{"compound": "Cu3Ni3Ru3NbTa2", "space_group": "#2", "method": "r²SCAN", "density of states within about 0.4 eV of the Fermi level [states/eV per atom]": 0.348, "highest zone-centre vibration of the computed cell [cm⁻¹]": 259.0, "energy of mixing from NbRuNiCu and TaRuNiCu in the Pmmm structure [meV/atom]": 0.080}
{"compound": "PbH2CdO2Cl2", "space_group": "#156", "method": "revM06", "calculated band gap [eV]": 5.04}
{"compound": "AgAuMgBa", "space_group": "#160", "method": "GGA-PBEsol", "resistivity times mean free path, ρλ (mean over directions) [10⁻¹⁶ Ω m²]": 15.06, "resistivity times mean free path, ρλ (in the basal plane) [10⁻¹⁶ Ω m²]": 12.95, "resistivity times mean free path, ρλ (along c) [10⁻¹⁶ Ω m²]": 22.32, "Poisson's ratio (Hill average)": 0.295, "longitudinal speed of sound in a polycrystal [km/s]": 3.068, "transverse speed of sound in a polycrystal [km/s]": 1.654}
{"compound": "Zn3S2Te", "space_group": "#160", "method": "r²SCAN", "mean electron effective mass [m_e]": 0.17}